Ga$_2$S$_3$ in Imm2, orthorhombic, (110) face, 13.7 Å film by r2SCAN meta-GGA → electron affinity 3.9 eV
ordered VSSe$_{0.5}$Te$_{0.5}$ in P3m1, trigonal by HSE03 → largest spin moment on one atom 1.178 μB